Calculated properties

formula & symmetry & system & theory & remark & γ$_{surf}$ [J/m2] \\
\hline
Bi$_{3}$InS$_{6}$(20$\bar{1}$) surface & P2$_{1}$/m & - & r2SCAN+rVV10 & - & 0.3 \\
BaGa$_{2}$GeS$_{6}$ (BGGS) & P1 & (100) facet & r2SCAN & may be polar & 0.6 \\